Q: What does PET-MAD-S 1.6 (machine-learned potential) give for orthorhombic TaTi3Zn2Si2 in No. 63?
A: The bulk modulus is 135 GPa.

Task: estimate the PET-OMat-S (machine-learned potential) result for orthorhombic ordered Sc0.5In0.5ZrN2 in No. 65.
Answer: formation energy -1.25 eV per atom

Q: What does r²SCAN give for orthorhombic VNbO4 in No. 65 (at 16 GPa)?
A: The calculated band gap is 0.00 eV.

Task: estimate the PET-MAD-S 1.6 (machine-learned potential) result for CuPt-ordered InGaSb2 in R3m (-2.4% biaxial strain in the (0001) plane).
Answer: volume 30.9 Å³ per atom

Task: estimate the RPBE result for SnSiGe2O8 in C2/m (C2/m order with 33% unlike pairs) (remark: doubtful: it includes the strain energy of another functional's geometry).
Answer: formation energy -1.43 eV per atom

Task: estimate the PET-MAD-S 1.6 (machine-learned potential) result for rhombohedral Rb2Cs2PI in No. 166.
Answer: formation energy -0.82 eV per atom

Task: estimate the PET-OMat-S (machine-learned potential) result for tetragonal GeGaSbSe4 in No. 119 (remark: without LO-TO splitting).
Answer: highest zone-center phonon frequency 217 cm⁻¹

Q: What does GGA-PBEsol give for tetragonal In4NPAs2 in No. 111?
A: The volume is 23.8 Å³ per atom.

Q: What does WC give for trigonal CdBe3S4 in No. 156?
A: The volume is 16.5 Å³ per atom.

Task: estimate the GFN1-xTB (tight binding) result for monoclinic ordered Ga1.5Al0.5O3 in No. 8 (-2.4% biaxial strain in the (100) plane).
Answer: volume 10.9 Å³ per atom

Q: What does MACE-MPA-0 (machine-learned potential) give for tetragonal NbTeF2 in No. 123?
A: The lowest optical phonon at the zone centre (negative if imaginary) is -160.2 cm⁻¹.

Q: What does SevenNet-l3i5 (machine-learned potential) give for monoclinic ordered Hf0.75Zr0.25O2 in No. 15?
A: The formation energy is -3.45 eV per atom.